Formula	Symmetry	Case	Method	Result
HfTiW2Mo2	Imm2	-1% biaxial strain in the (001) plane	DFT-PBEsol	distance from tungsten to the furthest atom in its first coordination sphere 2.634 Å; relative change in the (001) interplanar spacing 1.120 %
WMo3Ru12	Pmm2	-1% uniaxial strain along [001]	DFT-PBEsol	distance from tungsten to the furthest atom in its first coordination sphere 2.730 Å; average Poisson strain 0.278 %